Simulation summary

the study of a defect in DD-RSH-CAM (with r2SCAN+rVV10's lattice and size correction) gives Ag on Hg's site in Ag2HgGeTeS3 in Cm a defect's acceptor level by DD-RSH-CAM, above the valence-band top of 0.15 eV and a defect's deepest level by DD-RSH-CAM, from the nearer band edge of 0.15 eV.